{"compound": "PtVSe3Te", "space_group": "Cm, no. 8", "method": "SevenNet-l3i5 (machine-learned potential)", "remark": "doubtful: it includes the strain energy of another functional's geometry", "formation energy per atom [eV atom⁻¹]": -0.46}
{"compound": "Au3Fe2Ge", "space_group": "P6_3/mmc, no. 194", "method": "r²SCAN", "formation energy per atom [eV atom⁻¹]": 0.40}